Formula; Space group; System; Functional; Remark; Result
(0001) face of bare ruthenium; -; ordered monolayer of the phosphonic acid C18H39O3P (R-PO(OH)2 → RPO3H* + ½ H2, R = octadecyl); optB88-vdW on rev-vdW-DF2 geometries; this kind of calculation missed its lab check; most stable coverage by energy per molecule (among 3.17, 3.97 and 4.54) 4.54 molecules/nm²
zinc blende cadmium telluride; -; Be incorporated on the Cd sublattice (Be_Cd), Δμ_i = 0 for all elements, relative to the elemental phases; r2SCAN+rVV10 with HSE06 band edges; not checked against measurements; "defect formation energy E^f for a mid-gap Fermi level 0.44 eV; thermodynamically stable charge state at E_F = E_VBM + E_g/2 0.00 e"
amorphous InGaZnO_x (In/Ga/Zn molar ratio 1/2/1); -; "O atom (bonded to 1 In, 2 Ga and 1 Zn; 2.98 Å from the defect) at interstitial H (charge +1; as a hydroxyl; nearest metals Ga at 2.4 Å, Ga at 2.5 Å, Zn at 2.9 Å, In at 3.1 Å and Ga at 3.2 Å)"; DFT-r2SCAN; "such values missed their lab check; a learned potential made the glass; the sign means little, as η is near 1"; "¹⁷O QCC (C_Q) -1.29 MHz; EFG asymmetry parameter η 0.97"
CCCCC on Al/Cu-terminated θ-CuAl2(101); -; -; rev-vdW-DF2; "this method missed its lab check; the surface itself rearranges"; E_f (vs. CH4(g), H2(g)) 9.72 eV
bare (0001) face of beta-Si3N4; -; "O atom (bonded to C and Ti, and to Si of the surface; one of 2 alike) of intact adsorbed Ti(OiPr)4, coverage 0.67 × 10¹⁴ cm⁻²"; r2SCAN ΔSCF on r2SCAN+rVV10 geometries; "not checked against measurements; the surface is metastable, as it has a lower form"; "O 1s core-level shift (CLS) vs. O bonded to C and Ti in gas-phase Ti(OiPr)4 2.04 eV; initial-state part of the O 1s shift (relative to O bonded to C and Ti in gaseous Ti(OiPr)4) 2.84 eV; final-state (screening) part of the O 1s shift (relative to O bonded to C and Ti in gaseous Ti(OiPr)4) -0.80 eV"
H2 adsorbed on Br-precovered Mo(321) with 7.2 Br atoms per nm²; -; in-plane cell area 1.11 nm²; RPBE//rev-vdW-DF2; "the same calculation in rev-vdW-DF2 missed its lab check on clean surfaces; it may split as it lands"; adsorption energy penalty vs. the clean surface (positive = weaker binding) 0.33 eV
La interstitial defect in hydrogenated amorphous silicon nitride with excess Si (SiN:H, 13 at.% H); -; q = +3, E_F = E_g/2 above the VBM, average of the lowest-energy sites of all cells; HSE06 on r2SCAN geometries; "not checked against measurements; the glass is a bond-switching model"; solution energy relative to a free lanthanum atom -3.24 eV
near-interface oxygen interstitial in SiO2/4H-SiC(11-20); -; site in a-SiO2 at 0.6 Å from interface no. 1, coordinated by 2 Si in the +2 state and by 2 Si in the -2 state; DFT-HSE06; "one site in one model; its rebonding leaves an atom further out short of a bond; the defect moves or rebonds away from this site; not converged with the cell's size; its depth differs with its charge; this method missed its lab check; includes rebonding"; configuration coordinate displacement ΔQ for the 0/-2 transition 23.0 amu^½ Å
amorphous Ga-Zn oxide (Ga:Zn = 1:1); -; "H atom (neighbours Ga at 1.66 Å (which has 3 O), Ga at 1.83 Å (3 O); nearest O at 2.61 and 2.65 Å) at an O vacancy holding one H (charge 0; as H on metal; the missing O was bonded to 3 Ga; nearest metals Ga at 1.6 Å, Ga at 2.0 Å, Ga at 2.1 Å, Zn at 3.2 Å and Zn at 3.3 Å)"; LAK on r2SCAN geometries; "not checked against measurements; a learned potential made the glass; it may ionize in a larger cell; this form is never the stable one in HSE06"; "¹H isotropic hyperfine parameter a 103 MHz; smallest-magnitude eigenvalue of the ¹H hyperfine matrix 89.0 MHz; principal hyperfine parameter A_ii of ¹H (second largest in magnitude) 91.0 MHz; largest-magnitude principal value of the ¹H hyperfine tensor 129 MHz"
the reaction CO* → C* + O* on Al-terminated γ-TiAl(110) precovered with 13.9 N per nm²; -; 1.37 nm² cell; RPBE//rev-vdW-DF2; "not checked against measurements; the surface itself rearranges; the layer rearranges into a higher form than its reference, and a lower one may exist; the layer rearranges into a lower form than its reference; an adsorbed state may be short-lived; the layer has a lower arrangement that the search missed; may include a further rebuilding of the surface"; reaction energy E_rxn, non-interacting separate adsorbates -2.42 eV
theta-alumina; C2/m; vacancy-N pair (V_Al–N_O), charge -1, spin 1/2, on the Al site with 4 O at a mean 1.77 Å and the O site with 3 Al at a mean 1.79 Å, about C1 symmetry, nucleus: Al with 3 O at 1.74 to 1.78 Å and 1 N at 1.89 Å, 1.89 Å from the atom with the most spin; PBEsol on HSE06 geometries; "this charge is never the stable one; the isotropic part lacks core polarization"; "²⁷Al Fermi contact coupling A_iso -12.6 MHz; b(²⁷Al) = (A_∥ − A_iso)/2 2.24 MHz"
amorphous In-Zn oxide (In:Zn = 2:1); -; O atom (bonded to 2 In and 1 Zn at 1.86 to 2.10 Å), defect-free, quenched sample 6; HSE06 on r2SCAN geometries; "such values missed their lab check; a learned potential made the glass"; ¹⁷O QCC (C_Q) 4.90 MHz
rutile tin dioxide; -; vacancy-Ta pair (V_Sn–Ta_Sn), charge -2, spin 1/2, about C1 symmetry, nucleus: O with 2 Sn at 2.07 to 2.10 Å, with the most spin; DFT-HSE06; -; PAW-sphere p spin population of the atom 0.724 electrons
adsorbed 2-atom Co cluster on the clean hexagonal La2O3 (0001) facet; -; putative global minimum, unreacted with the surface; HSE06+D3(BJ)//r2SCAN+rVV10; the same calculation in r2SCAN+rVV10 missed its lab check; "energy released per atom when isolated adatoms aggregate into the cluster (positive if exothermic) 0.46 eV; energy cost of splitting off one atom as an isolated adatom 0.93 eV; E_b/n relative to isolated gas-phase atoms (positive = bound) 1.84 eV"
fluorinated β-Ga2O3(010), with 2.9 terminal F and 8.7 bridging F per nm²; -; "surface F atom (bonded to Ga, and to Si of the adsorbate; 0.1 Å below the adsorbate-free surface's top heavy atom) beside reacted SiMe3Cl (split into C3H9Si (on F) and Cl (on Ga)), coverage 0.73 per nm²"; PBEsol ΔSCF on r2SCAN+rVV10 geometries; "its lab check passed, but had no case like this; the surface is metastable, as it has a lower form; other products may be lower"; F 1s binding energy (referenced to the vacuum level of the adsorbate-free surface, calibrated to one measured line) 692.73 eV
low-cristobalite SiO2 (101) facet carrying trimethylsilyloxy groups at 2.4/nm² and OH at 2.4/nm²; -; "N atom (in a molecule with no bond to the surface; bonded to 2 H and N; accepting an H bond from O) of intact adsorbed N2H4, coverage 0.61 × 10¹⁴ cm⁻²"; PBEsol ΔSCF on r2SCAN+rVV10 geometries; "its lab check passed, but had no case like this; one of several forms of this termination"; N 1s binding energy (referenced to the vacuum level of the adsorbate-free surface, calibrated to one measured line) 404.98 eV
a-InGaZnO4 (6.9 OH/nm²); -; loss peak (mostly the antisymmetric deformation of CH3 bonded to Ga) in the infrared difference spectrum (after less before, reacting groups only, field normal to the surface, 20 cm-1 line width) of the step O-GaMe2* + H2O → O-GaMe(OH)* + CH4 (earlier: GaMe3 binds at O-H and loses Me as CH4), in-plane cell area of 1.2 nm²; r2SCAN+rVV10; "not checked against measurements; one small patch, and a learned potential made the glass; the product may have lower forms"; per-cell reduction in infrared intensity I_IR, from peak height as a single-line equivalent 3.2 km/mol
clean (111) surface of aluminum; -; "O atom (in CH2O; bonded to C, and to 2 Al of the surface) of the adsorbed product of the step OMe* → H2C=O* + H* (earlier: OMe is adsorbed alone), coverage 0.91 × 10¹⁴ cm⁻²"; RPBE ΔSCF on r2SCAN+rVV10 geometries; "not checked against measurements; the product may have lower forms"; core-level O 1s binding-energy shift (relative to O bonded to H and C in gaseous MeOH, after adding the adsorbate-free surface's work function) -3.27 eV
ZnTe (F-43m) with Al on 3.12% of the Zn sites (5.6×10²⁰ cm⁻³); -; periodic array of neutral dopants, at the undoped r2SCAN+rVV10 lattice, no spin-orbit coupling; HSE06 on r2SCAN geometries; not checked against measurements; "energy shift on doping of the lowest component of the split conduction band minimum -0.098 eV; CB-edge spectral weight in the lowest split level 91 %; conduction band edge shift ΔE_c on doping (second-lowest split level) 0.225 eV; spectral weight of the second-lowest level of the split conduction band edge 8 %"
cluster of 4 Ta atoms on the clean rutile TiO2(110) surface; -; most stable isomer lying flat on the surface; r2SCAN+rVV10; depends on the slab's thickness; "minimum Ta–Ta distance within the cluster 2.71 angstrom; shortest adsorbate–O(surface) distance 2.01 angstrom; total Bader charge of the cluster 3.70 e; total Hirshfeld spin moment of the cluster 1.6 μB; binding energy of the cluster to the surface, relative to the free cluster in the same frozen geometry (positive if bound) 16.28 eV"
amorphous In-Ga oxide (In:Ga = 1:5); -; "O atom (bonded to 3 Ga; 3.17 Å from the defect) at an O vacancy holding one H (charge -1; as H on metal; the missing O was bonded to 3 Ga; nearest metals Ga at 2.0 Å, Ga at 2.2 Å, Ga at 2.2 Å, Ga at 3.4 Å and In at 3.5 Å)"; DFT-r2SCAN; "not checked against measurements; a learned potential made the glass; it may ionize in a larger cell; metals trap two of the electrons, and in HSE06 such forms are almost never as stable as charge +1; without the cell's charged background, about 0.2 eV higher per unit of positive charge; with the core hole its sign may differ"; "O 1s BE shift (initial state only) vs. mean O BE of the defect-free film 0.24 eV; initial-state oxygen 1s core-electron binding energy minus that of the same atom without the defect 0.19 eV"
formation of NH2* and H* from NH3* on the Ir(111) slab with Cp preadsorbed at a surface density of 1.2 nm⁻²; -; in-plane cell area 1.61 nm²; harmonic transition-state theory on RPBE//rev-vdW-DF2; -; "log10 of the forward rate constant in s⁻¹ at 200 °C 1.3; log10 of the forward rate constant in s⁻¹ at 300 °C 3.3; log10 of the forward rate constant in s⁻¹ at 400 °C 4.7; log₁₀(k_−1/s⁻¹), reverse step, per site with θ = 1 for each reacting adsorbate, T = 300 °C 6.5"
cobalt disilicide; Fm-3m; randomly placed Ag atoms on Co sites, 36% of Co sites, equivalent to 12.1 per 100 total lattice sites, no thermal vibrations, isotropic average; PBEsol + Kubo-Greenwood; -; "ρ_res 41.0 μΩ·cm; ratio of residual resistivity ρ_0 to defect content 3.4 μΩ cm per % of sites"
Si–Sb bond rupture of Si(OH)3–SbH2, a Si:Sb cluster model, by water-solvated HF2⁻; -; 3 extra explicit H2O, [etchant] = 1 M, associative pathway; ωB97M-V/SMD//B3LYP-D4; "this method missed its lab check; the change with temperature is unreliable"; "effective activation Gibbs energy at 80 °C (maximum rise above the lowest preceding minimum, reactants included) 64.9 kJ/mol; log10 of the per-bond transition state theory rate in s⁻¹ at 80 °C in 1 M etchant 3.3"